Simulation summary

According to LDA, cubic germanium telluride has a formation energy of -0.09 eV per atom. Experiment gives GeTe (R3m) a formation enthalpy of -33.4 kJ/mol, or -0.173 eV/atom (298 K). At the PBEsol level, the (11-20) surface of ZnSnCTe [R3m] (7.6 Å film) shows a surface energy of 0.64 J/m². According to LDA, InGa2Se3 [P3m1] has a computed widest gap near the Fermi level of 0.296 eV and a computed gap between filled and empty levels of 0.296 eV. According to r2SCAN+rVV10, GeBiSbTe4 [R3m] has a hole mass (harmonic mean over directions) of 0.131 m_e. According to PBE, a neutral V_Ge center (site 2 of 3) in a sheet of GeP (germanium phosphide) (36-atom supercell) (remark: doubtful: the moment doesn't fit the electron count, so bands are partly filled on this k-mesh) has a net spin moment of the cell of 1 μB and a largest spin moment on one atom of 0.264 μB. At the PBE level, the (110) face of RuCuAl2 [Cmme] (thickness t = 8.7 Å) shows a density of states within about 0.2 eV of the Fermi level of 0.521 states/eV per atom. According to PET-MAD-S 1.6+D3(BJ) (machine-learned potential), a 2D form of ScCl3 (scandium chloride) [R-3] (2-layer) has a cleavage energy of 0.19 J/m². According to PBEsol, TaNbAs2O10 [P4mm] has a computed band gap of 3.26 eV. According to PBE, a neutral H_i center in Ta2NbN3 [Pmc2_1] (24-atom supercell) has a largest shift of a host atom of 0.044 Å. According to revTPSS, a neutral V_H center in Li2PdH4 [I4/mmm] (28-atom supercell) has a net spin moment of the cell of 0.968 μB and a largest spin moment on one atom of 0.340 μB. According to PBEsol, an Al_Ir center in IrSi (iridium monosilicide) [P2_13] (1 of 16 replaced) has a lattice constant a of 4.750 Å, a mean distance from the doped site to its 13 nearest neighbours of 2.732 Å and a change in volume per atom of 1.303 %. At the r2SCAN+D3(BJ) level, the (100) face of In3P2Sb [I-4m2] (thickness t = 6.6 Å) shows an ionization energy of 4.89 eV. According to PBEsol, BiSb3SeTe5 [Cm] has a formation energy of -0.16 eV per atom. At the MS2 level, the (0001) face of α-quartz germanium dioxide (thickness t = 9.6 Å) shows a computed smallest direct gap of 3.894 eV. When bulk GeO2 (hexagonal, quartz type, P3121) is measured, the band gap is 6.6 eV. According to PET-MAD-S 1.6 (machine-learned potential), an As_C center in Si2GeC [P6_3mc] (1 of 8 replaced) has a substitution energy of -0.31 eV. According to AM05, Ge31P [I-43m] has a density of states within about 0.4 eV of the Fermi level of 0.194 states/eV per atom.